Q: What does r2SCAN give for tetragonal copper cadmium germanium selenide(0 0 1) (remark: may be polar)?
A: The surface energy γ is 0.92 J/m2.